Simulation summary

BaGaAlO4 (C2) by r2SCAN -> electrons per atom (filled shells, Al 3p) 0.7, band centre from the valence band top (filled shells, Al 3p) -2.81 eV, electrons per atom (filled shells, O 2p) 5.2, band centre from the valence band top (filled shells, O 2p) -1.67 eV
La2Bi4O9 (P-3c1) by r2SCAN -> electrons per atom (filled shells, Bi 6p) 1.4, band centre from the valence band top (filled shells, Bi 6p) -4.08 eV, electrons per atom (filled shells, O 2p) 4.9, band centre from the valence band top (filled shells, O 2p) -2.81 eV